| formula | space group | case | theory | result |
|---|---|---|---|---|
| zinc-blende CuBr | - | -1% axial strain in the [111] direction | PBE+D3(BJ) | lowest optical phonon at the zone centre (negative if imaginary) 150.4 cm⁻¹ |
| intermetallic CoAg3 | R-3m | - | MACE-MPA-0 (machine-learned potential) | lowest optical phonon at the zone centre (negative if imaginary) 46.88 cm⁻¹ |
| SiGeN2O | P21 | +2% biaxial strain parallel to (100), zero out-of-plane strain | GGA-PBEsol | lowest optical phonon at the zone centre (negative if imaginary) 149.8 cm⁻¹; mean electronic relative permittivity 3.705; long-wavelength refractive index (mean over directions) 1.925 |
| magnesium lead sulfide Mg3PbS4 | Pm-3m | - | PET-OMat-S (machine-learned potential) | lowest optical phonon at the zone centre (negative if imaginary) 67.96 cm⁻¹ |